Simulation summary

amorphous WO₃ with 4.1 OH/nm² (model of the native oxide on W), reaction O-H* + Ru(EtCp)(NC4H4) → O-Ru(EtCp)* + pyrrole (Ru(EtCp)(NC4H4) = (ethylcyclopentadienyl)(pyrrolyl)ruthenium), 1.46 nm² cell, gas at 10 Pa by transition-state theory on rev-vdW-DF2//r²SCAN+rVV10 (remark: not checked against measurements; one patch of a glass that a learned potential made) → Arrhenius desorption energy E_des of the gaseous product, T = 250 °C 0.70 eV, 250 °C desorption rate constant of the gaseous product, as log10(k/s⁻¹) 11.0
InGaZnO4 (P2/m), F on O's site next to N on O's site, Ga and Zn ordered in rows, charge +1, spin 1/2, on the O site with 2 Ga and 2 Zn at a mean 2.03 Å and the O site with 3 In and 1 Zn at a mean 2.12 Å, about Cs symmetry, nucleus: O with 1 Ga at 1.96 Å and 3 In at 2.19 to 2.24 Å, 2.81 Å from the atom with the most spin, mean of 2 alike by r²SCAN on HSE06 geometries (remark: in a test radical the isotropic part was over 25% off the all-electron value) → isotropic hyperfine parameter a for ¹⁷O -8.11 MHz, anisotropic ¹⁷O hyperfine coupling constant b (A∥ = a + 2b) -5.17 MHz
decomposition of adsorbed CHCC to adsorbed CHC and adsorbed atomic carbon on Al/Sc-terminated Al₃Sc(111) by rev-vdW-DF2 (remark: this method missed its lab check; a much lower path may exist) → transition-state energy relative to the adsorbed reactant 1.24 eV
amorphous indium-gallium oxide (2:1 In:Ga), O atom (bonded to 2 In and 2 Ga; 2.65 Å from the defect) at an O vacancy (charge +2; the missing O was bonded to 2 In and 1 Ga; nearest metals Ga at 1.8 Å, In at 2.5 Å, In at 2.6 Å, In at 2.9 Å and In at 3.4 Å) by LAK on r²SCAN geometries (remark: such values missed their lab check; a learned potential made the glass; includes a lasting rearrangement of the glass) → ¹⁷O NMR quadrupolar coupling parameter C_Q 3.89 MHz
ferroelectric orthorhombic HfO₂, Si atom occupying a Hf lattice site, charge +1, spin 1/2, about C1 symmetry, nucleus: Hf with 7 O at 2.04 to 2.32 Å, 3.54 Å from the atom with the most spin by DD-PBE0 on HSE06 geometries (remark: the electron may be partly the host's own) → spin density integrated over the atom's Voronoi cell -0.001 electrons
bare Pt(111), Ru atom (in C9H9O3Ru; bonded to 7 C, and to Pt of the surface) of the adsorbed product of the step Ru(dmbd)(CO)3 → C9H9O3Ru* + H* (Ru(dmbd)(CO)3 dissociates at a C-H bond of one of the diene's methyls; dmbd = 2,3-dimethylbutadiene), coverage 0.94 per nm² by PBEsol ΔSCF on r²SCAN+rVV10 geometries (remark: not checked against measurements; the program warned about the relaxation's electronic state; the product may have lower forms; less sure for a transition metal in a compound) → core-level Ru 3d5/2 binding-energy shift (relative to Ru bonded to 7 C in gaseous Ru(dmbd)(CO)3, after adding the adsorbate-free surface's work function) -0.95 eV
AP-stacked WSe₂/MoSe₂ vdW heterobilayer (bottom → top, AbA CbC), sites lettered from the bottom, anions in capitals, strained to a common lattice, doped by two symmetric gates, carriers at 300 K, atoms held fixed, steps are vacuum above minus below, each extrapolated to the plane midway between the outermost atoms by rev-vdW-DF2 (remark: the same calculation in r2SCAN+rVV10 missed its lab check) → potential jump when doped with 3×10¹³ e⁻/cm² -139.0 mV
clean copper (111) versus OH-terminated amorphous SiO₂ (4.1 OH/nm²), initial uptake of tetrakis(tert-butoxo)hafnium after the inhibitor (dimethylamino)trimethylsilane (100 Pa; a full layer wherever it stays), precursor at 10 Pa by transition-state theory on optB88-vdW//r²SCAN+rVV10 (no better than guessing on published processes) (remark: r2SCAN+rVV10 missed its lab check on sticking probabilities; first steps on ideal surfaces, not a film's selectivity; one patch of a glass that a learned potential made; the limits are for a further step that takes 1 s or no time; the slab has a lower form; this approach missed its lab check on selectivity; uptake on SiO2 is rough) → lower estimate of log10 of the relative uptake rate, Cu(111) vs. SiO₂, at T = 250 °C 19.1, log10(uptake rate on Cu(111) / uptake rate on SiO₂) at 250 °C, upper limit 22.1
gas-phase oxidative addition Ir(C2H4)Cp + HI → IrH(C2H4)CpI by PW6B95-D3(BJ)//ωB97X-D3(BJ) (remark: the same calculation in ωB97M-V missed its lab check on transition metals' reaction enthalpies) → ΔH_rxn at 298 K -222.8 kJ mol⁻¹
one F atom on free-standing monolayer 1H-MoS2 with O in place of one S of the upper face by r²SCAN+rVV10 (remark: r2SCAN+rVV10 missed the one such barrier measured; the atom probably desorbs more easily than it passes) → barrier to pass through the sheet from where it lands (from above) 3.12 eV, barrier to pass through the sheet from where it lands (from below) 3.11 eV
polar dissociation of an isolated TiH₂F₂ molecule by electron impact to isomerized TiH₂F⁺ and F⁻ by r²SCAN-D4//ωB97X-D3(BJ) (remark: not checked against measurements) → Eth (thermochemical, 0 K) 10.67 eV
gas-phase reaction BiBr3 + H2O → BiBr2(OH) + HBr by ωB97M(2)//ωB97M-V (remark: not checked against measurements; the saddle lies below the separated products; the barrier from the reactants' complex may be much higher) → single-step enthalpy barrier at 298 K from separated reactants 55.0 kJ mol⁻¹
α-cristobalite SiO2(101) with 4.9 single silanols per nm², Hf atom (in C8H22HfN3; bonded to 3 N, and to 2 O of the surface) of the adsorbed product of the step O-Hf(NEt2)3* + NH3 → O-Hf(NH2)(NEt2)2* + HNEt2 (earlier: Hf(NEt2)4 binds at O-H and loses NEt2 as HNEt2), coverage 0.61 per nm² by r²SCAN ΔSCF on r²SCAN+rVV10 geometries (remark: not checked against measurements; the product may have lower forms; less sure for a transition metal in a compound) → core-level Hf 4f7/2 binding-energy shift (relative to Hf bonded to 4 N in gaseous Hf(NEt2)4) 0.94 eV, initial-state part of the Hf 4f7/2 shift (relative to Hf bonded to 4 N in gaseous Hf(NEt2)4) 1.22 eV, final-state (screening) part of the Hf 4f7/2 shift (relative to Hf bonded to 4 N in gaseous Hf(NEt2)4) -0.28 eV
otherwise H-saturated Si(111) surface, band of the bend of SiH bonded to three Si (2 modes per cell) at the reacting site after the step GeH4(g) → GeH3* + H* (at two neighbouring top atoms (bare Si and bare Si)), 1.2 nm² cell by GGA-PBEsol (remark: not checked against measurements; the product may have lower forms; rough, from few k-points) → absolute IR intensity A per cell (E ∥ surface, both directions summed) 640 km/mol
clean tungsten (110) surface, ordered monolayer of the phosphonic acid C4H11O3P (R-PO(OH)2 → RPO3* + H2, R = butyl), 4.04 molecules per nm², 2 per cell by r²SCAN+rVV10 on rev-vdW-DF2 geometries (remark: not checked against measurements) → average reaction energy per adsorbate (uncoated surface and gas as reference, negative = favourable) -3.82 eV, work function Φ of the uncoated substrate 5.02 eV
β-Ga2O3 (C2/m) with Si on 4.17% of the Ga sites (1.6×10²¹ cm⁻³), periodic array of neutral dopants, site beside 4 O, at the undoped r2SCAN lattice, site symmetry m, no spin-orbit coupling by LAK on r²SCAN geometries (remark: the same calculation in HSE06 missed its lab check) → rigid-band blue shift of the absorption edge of the undoped host at the same electron density 1.350 eV, optical mass for the same number of electrons added to the frozen bands of the undoped host 0.483 m0, unscreened intraband plasma energy ħω_p of the dopant-free host with the Fermi level rigidly shifted to the same electron density 2.13 eV
HF-treated Al₂O₃(0001) (alpha phase, bare before treatment, 0.7 molecules adsorbed per nm²), 1.37 nm² cell by rev-vdW-DF2//r²SCAN+rVV10 → vacuum level shift relative to the unmodified surface, referenced to the electrostatic potential deep in the slab 0.57 eV
LiAl₃ (Pm3̄m, cubic), Li-site vacancy by r²SCAN + dilute-defect thermodynamics (remark: not checked against measurements) → low-temperature effective formation energy at exact stoichiometry 0.62 eV
Br in place of one W atom 5.1 Å below the Si-terminated tetragonal WSi2(112) surface by rev-vdW-DF2 (remark: this method missed its lab check on pure metals; metastable, as a structure with a displaced host atom lies lower) → substitution energy ΔE_sub (Br source: HBr gas minus 0.5 H₂, W sink: solid W) 6.57 eV
gas-phase reaction BH3(AsH3) → BH3 + AsH3 by PBE0-D3(BJ) (remark: this method missed its lab check) → bond dissociation enthalpy at 298 K 84.1 kJ mol⁻¹, entropy of reaction, ΔS_rxn (T = 298 K, P = 1 bar) 136 J/(mol K)
Mo(cyclo[CCHCHCHCHCH])* → Mo* + cyclo[CCHCHCHCHCH]* on Si-terminated Mo₃Si(110) by RPBE//rev-vdW-DF2 (remark: this method puts whole depositions too far uphill) → reaction energy with each species adsorbed separately 1.49 eV
oxygen vacancy (V_O) close to the interface between amorphous HfO₂ and amorphous InGa₃Zn₂O₈, 0.7 Å into the amorphous InGa3Zn2O8 from interface 2, at a site bonded to 1 Ga + 1 Hf + 1 Zn by HSE (remark: one site in one model; a metastable level; the glass itself may hold the carrier; this method missed its lab check) → (+1/0) charge transition level above the a-InGa₃Zn₂O₈ VBM 2.61 eV, trap depth below the conduction band of amorphous InGa₃Zn₂O₈, +1/0 transition 0.26 eV, (+1/0) charge transition level above the a-HfO₂ VBM 2.52 eV, trap depth below the conduction band of amorphous HfO₂, +1/0 transition 3.03 eV
unimolecular gas-phase decomposition of W(C₆H₆) to W + C₆H₆ by r²SCAN-D4//ωB97X-D3(BJ) (remark: not checked against measurements; a ground state's spin is unsure) → bond strength (BDE, 0 K) 1.78 eV
aqueous cleavage of the Si-O bond of Si(OH)3-OH by HF with HCl, 3 further explicit waters, etchant at 1 mol/L, its parts already together, associative path by ωB97M-V/SMD//B3LYP-D4 (remark: this method missed its lab check) → electronic energy of the third transition state (Si–O bond breaking) with respect to the separated reactants -63.2 kJ mol⁻¹, relative electronic energy of the product complex (separated reactants set to zero) -86.3 kJ mol⁻¹
wurtzite GaN, Ni at an interstitial site, in its lowest form at each charge by DD-r²SCAN (remark: not checked against measurements) → relaxation volume in charge state +2 with the Fermi level at the valence band maximum 9.7 Å3, relaxation volume for q = +2, EF at the CBM 21.8 Å3, dΔE_f/dε for (001) in-plane biaxial strain (positive in tension), q = +2, εF = 0 at the VBM -295 meV/%, first derivative of the defect formation energy with respect to tensile strain, [100] uniaxial stress, q = +2, Fermi level pinned at the top of the valence band -99 meV/%
[Ga(H₂O)₆]^3+ + C₂H₂O₂S^2- = [Ga(C₂H₂O₂S)(H₂O)₄]^+ + 2 H₂O (aqueous), ligand, in any protonation state: thioglycolate by DLPNO-CCSD(T)/CBS//B3LYP-D4 plus ωB97M-V/SMD solvation with no outer waters (remark: the same calculation in ωB97M-V/SMD missed its lab check; the method's mean absolute error on like measurements is 9.5 log units) → decadic logarithm of the complexation constant at 25 °C 39.1
dissociation of adsorbed SiBrCl₂ into adsorbed SiBrCl and adsorbed Cl on the Si-terminated (021) surface of C49-TiSi₂ (indexed with a < c < b) by r²SCAN+rVV10//rev-vdW-DF2 (remark: not checked against measurements) → reaction energy with each species adsorbed separately -0.69 eV
Co at the Σ7(321)[1̄11] symmetric tilt GB in fcc Rh, substituting for Rh, 1.23 solute atoms per nm² by r²SCAN + Landauer transport (remark: this method missed its lab check on pure metals' clean boundaries; what a magnetic solute adds depends strongly on the functional; may not be converged) → increase in resistance-area product over the clean boundary -0.001 fΩ m², RA product 0.502 fΩ m², ⟨R⟩, average electron reflection probability 53.7 %, areal Landauer conductance 1.069 ×10¹⁵ S/m²
tungsten incorporated at one Si lattice site 5.6 Å beneath the ZrSi₂(021) surface (Si-terminated), axes c < a < b, W relaxes off the site by r²SCAN+rVV10 on rescaled rev-vdW-DF2 geometries (remark: the same calculation in rev-vdW-DF2 missed its lab check on pure metals) → E_f(W_Si) with respect to solid W and Si 2.57 eV
4H-SiC, C-N pair (Cᵢ–Nᵢ), 4H polytype, charge 0, spin 1/2, about C1 symmetry, nucleus: Si with 4 C at 1.84 to 1.89 Å, 2.75 Å from the atom with the most spin by PBEsol on HSE06 geometries (remark: this charge is never the stable one; the isotropic part lacks core polarization) → ²⁹Si Fermi contact term -105 MHz, b(²⁹Si) (A∥ = a + 2b) -7.13 MHz
reaction Ti(N(CH3)2)2Cl2* + Al* → Ti(N(CH3)2)2Cl* + AlCl* on Al-terminated γ-TiAl(110) by RPBE//rev-vdW-DF2 (remark: this method puts whole depositions too far uphill) → reaction energy with each species adsorbed separately -0.95 eV
gas-phase ion-pair formation e⁻ + Ga(OEt) → Ga⁺ + OEt⁻ + e⁻ by PBE0-D3(BJ)//ωB97X-D3(BJ) (remark: not checked against measurements) → Eth (thermochemical, 0 K) 8.45 eV